First-principles data

RPBE-D3(0) on r²SCAN+rVV10 geometries gives one Se atom on freestanding graphene bearing a divacancy whose 4 pore-rim carbon atoms have been exchanged for N (remark: r2SCAN+rVV10 missed the one such barrier measured; the top is no saddle, but the path's highest minimum; partly strain, at r2SCAN+rVV10's lattice constant) a transition-state energy E_TS for penetration (isolated-atom reference) of -0.66 eV. r²SCAN with a full core hole predicts that an O atom (of a hydroxyl; neighbours Ga at 1.93 Å (which has 4 O), In at 2.35 Å (6 O); H at 0.975 Å; 0.97 Å from the defect) at interstitial H (charge +1; as a hydroxyl; nearest metals Ga at 2.4 Å, In at 2.6 Å, In at 2.8 Å, Zn at 2.9 Å and Ga at 3.1 Å) in InGaZnO4 (amorphous, quench rate = 270 K/ps) (spectral broadening 1 eV, measured ZnO peak used as the energy calibration standard) (remark: not checked against measurements; a learned potential made the glass) has a σ_peak of the O K-edge absorption (single peak) of 1.96 Mb.